Ti3TaCo4Al4 [Pmm2] / DFT (PBEsol) / volume: 13.5 Å³/atom
Cd$_{6}$SnSiNF [F$\bar{4}$3m] / hybrid DFT (HSE06) (remark: without LO-TO splitting) / highest zone-center phonon: 353 cm-1